We ran DFT-PBEsol on the point defect Ge_Si in beta-silicon nitride [P6₃/m, No. 176] (charge state q = 0) and found that its distance from Ge to N (the 4 nearest N) is 1.84 Å and its stretching force constant between Ge and N (the 4 nearest N) is 16.3 eV/Å².
We ran DFT-PBEsol on the point defect Ge_Al in aluminum nitride (AlN) (charge state +1) and found that its distance from Ge to N (the 3 nearest N) is 1.89 Å, its stretching force constant between Ge and N (the 3 nearest N) is 12.0 eV/Å², its distance from Ge to N (the 4th nearest N) is 1.90 Å and its stretching force constant between Ge and N (the 4th nearest N) is 11.3 eV/Å².